First-principles data

MoP2O7 (space group C2), point defect v_Mo⁰ by r2SCAN+U => net moment change per monovacancy (ΔM_vac) 2 μ_B
K2CuVSe4 (space group Fddd), point defect Va_Cu⁰ by DFT-r2SCAN => net moment change per monovacancy (ΔM_vac) 0.00 μ_B